According to hybrid DFT (HSE06), Pd at the Cu position in YCu$_{4}$Ga$_{8}$ (C2/m, No. 12) (sublattice concentration 1/8) has a N(E) within ~0.4 eV of E$_{F}$ of 0.238 states/eV per atom.

According to DFT (PBEsol), Ru substituting for In in InBi (P4/nmm) (1 in 16) has a N(E) within ~0.4 eV of E$_{F}$ of 0.455 states/eV per atom.

According to r²SCAN+D3(BJ), Lu at the La position (next to 3 As, 2 Bi and 1 Sb) in La$_{4}$As$_{2}$SbBi (P2/m, No. 10) (sublattice concentration 1/16) has a N(E) within ~0.4 eV of E$_{F}$ of 0.133 states/eV per atom.

At the DFT (r2SCAN) level, a neutral Fe-on-Sc antisite in ScFe2SnO6 (R3) (40-atom cell) (remark: doubtful: the run may have ended in a false, metastable or unconverged electronic or spin state) shows a N(E) within ~0.4 eV of E$_{F}$ of 0.383 states/eV per atom, a spin polarization around the Fermi energy of -3.87 %, a net μ$_{spin}$ per cell of 3.611 Bohr magnetons and a maximum local spin moment of 3.938 Bohr magnetons.

According to DFT (PBEsol), Pt$_{6}$Ga$_{8}$Si (R$\bar{3}$, No. 148) has a N(E) within ~0.4 eV of E$_{F}$ of 0.201 states/eV per atom.

At the optB88-vdW level, La substituting for Y (next to 3 P and 3 Te) in Y8P3Te4Se (R-3m) (1 in 16) shows a N(E) within ~0.4 eV of E$_{F}$ of 0.382 states/eV per atom.

At the DFT (r2SCAN) level, Ag at the Mg position in Ca$_{2}$MgZn$_{3}$ (P6$_{3}$/mmc, No. 194) (sublattice concentration 1/6) shows a N(E) within ~0.4 eV of E$_{F}$ of 0.501 states/eV per atom.

At the hybrid DFT (HSE06) level, a neutral La vacancy (site 2 of 2) in La2AgIn3 (P3m1) (36-atom cell) shows a N(E) within ~0.4 eV of E$_{F}$ of 0.423 states/eV per atom.

According to hybrid DFT (HSE06), Sr$_{5}$Pb$_{3}$F (Fmmm, No. 69) has a N(E) within ~0.4 eV of E$_{F}$ of 0.497 states/eV per atom.

At the DFT (r2SCAN) level, Au substituting for Pd in MgPtPd2 (P4/mmm) (1 in 16) shows a N(E) within ~0.4 eV of E$_{F}$ of 0.766 states/eV per atom.

According to DFT (PBEsol), a neutral Ta monovacancy (site 2 of 2) in TaNbC$_{2}$ (P$\bar{1}$, No. 2) (supercell of 32 atoms) has a N(E) within ~0.4 eV of E$_{F}$ of 0.319 states/eV per atom.

According to DFT (r2SCAN), Bi substituting for Nb in A15 Nb3Al (Pm-3n) (1 in 24) has a N(E) within ~0.4 eV of E$_{F}$ of 0.946 states/eV per atom.

At the DFT (PBEsol) level, Zn at the Ni position (12-fold site) in Ni$_{7}$As$_{2}$Te (I4/mmm, No. 139) (with 7.14% zinc) shows a N(E) within ~0.4 eV of E$_{F}$ of 0.730 states/eV per atom.

At the DFT (PBEsol) level, VCo$_{4}$Al$_{5}$ (P4/mmm, No. 123) shows a N(E) within ~0.4 eV of E$_{F}$ of 0.524 states/eV per atom.

According to r²SCAN-L, a neutral Ru monovacancy (next to 8 Al, 1 Co and 5 Ru) in Ru$_{3}$CoNiAl$_{5}$ (P4mm, No. 99) (supercell of 40 atoms) has a N(E) within ~0.4 eV of E$_{F}$ of 0.524 states/eV per atom.

According to hybrid DFT (HSE06), Re at the Si position in Pt$_{2}$Si (I4/mmm, No. 139) (sublattice concentration 1/8) has a N(E) within ~0.4 eV of E$_{F}$ of 0.242 states/eV per atom, a spin polarization around the Fermi energy of 5.45 %, a net μ$_{spin}$ per cell of 2.16 Bohr magnetons and a maximum local spin moment of 1.634 Bohr magnetons.

According to BEEF-vdW, a neutral N-on-Ag antisite in Mn3AgN (P-4m2) (30-atom cell) has a N(E) within ~0.4 eV of E$_{F}$ of 0.765 states/eV per atom, a spin polarization around the Fermi energy of 4.29 %, a net μ$_{spin}$ per cell of 0.403 Bohr magnetons and a maximum local spin moment of 3.500 Bohr magnetons.

According to r²SCAN-L, a neutral Zn-on-Rh antisite defect (next to 2 Ir, 8 Rh and 2 Zn) in IrRh$_{6}$Zn (P4/mmm, No. 123) (supercell of 32 atoms) has a N(E) within ~0.4 eV of E$_{F}$ of 1.099 states/eV per atom.

According to HSE06+D3(BJ), Cl at the S position (site 2 of 2) in Hf$_{2}$TaS$_{4}$Se$_{2}$ (P$\bar{3}$m1, No. 164) (sublattice concentration 1/16) has a N(E) within ~0.4 eV of E$_{F}$ of 0.275 states/eV per atom.

At the DFT (PBEsol) level, HfCu$_{2}$ (I4/mmm, No. 139) shows a N(E) within ~0.4 eV of E$_{F}$ of 0.432 states/eV per atom.

At the rSCAN level, alpha-MoB$_{2}$ shows a N(E) within ~0.4 eV of E$_{F}$ of 0.474 states/eV per atom.

According to GFN1-xTB (tight binding), a neutral Si-on-Ge antisite defect (site 1 of 2) in GeSi$_{3}$C$_{3}$Sn (P3m1, No. 156) (supercell of 48 atoms) has a N(E) within ~0.4 eV of E$_{F}$ of 0.121 states/eV per atom.

At the hybrid DFT (HSE06) level, a neutral Ir-on-Ta antisite (12-fold site) in Ta7Ir (Pm-3) (32-atom cell) shows a N(E) within ~0.4 eV of E$_{F}$ of 0.544 states/eV per atom.

According to DFT-LDA, TiV$_{3}$Mo$_{4}$Pd$_{4}$ (I4mm, No. 107) has a N(E) within ~0.4 eV of E$_{F}$ of 0.856 states/eV per atom.

At the DFT-LDA level, NbSn$_{3}$S$_{7}$Se (P3m1, No. 156) shows a N(E) within ~0.4 eV of E$_{F}$ of 0.206 states/eV per atom.

According to DFT-LDA, Ag at the Cu position in Au$_{5}$CuBi (P4/mmm, No. 123) (sublattice concentration 1/4) has a N(E) within ~0.4 eV of E$_{F}$ of 0.365 states/eV per atom.

At the r²SCAN+SOC level, S substituting for C in Ti2RhC (R-3m) (1 in 7) shows a N(E) within ~0.4 eV of E$_{F}$ of 0.602 states/eV per atom.

At the hybrid DFT (HSE06) level, Li at the Ga position in Sr$_{2}$RhGa (R3m, No. 160) (sublattice concentration 1/7) shows a N(E) within ~0.4 eV of E$_{F}$ of 0.570 states/eV per atom.

At the hybrid DFT (HSE06) level, a neutral Cu monovacancy (site 3 of 5) in NiCu$_{7}$ (P2/m, No. 10) (supercell of 32 atoms) shows a N(E) within ~0.4 eV of E$_{F}$ of 0.276 states/eV per atom.

According to SCAN+rVV10, Pb at the Sn position in Y$_{4}$SnBi$_{2}$ (I$\bar{4}$2d, No. 122) (sublattice concentration 1/4) has a N(E) within ~0.4 eV of E$_{F}$ of 0.852 states/eV per atom.

At the DFT (PBEsol) level, Hf at the Zr position (8-fold site) in Zr$_{5}$CuSb$_{3}$ (P6$_{3}$/mcm, No. 193) (sublattice concentration 1/20) shows a N(E) within ~0.4 eV of E$_{F}$ of 0.592 states/eV per atom.

According to hybrid DFT (HSE06), HfZr$_{2}$Ta$_{3}$N$_{6}$ (P3m1, No. 156) has a N(E) within ~0.4 eV of E$_{F}$ of 0.239 states/eV per atom.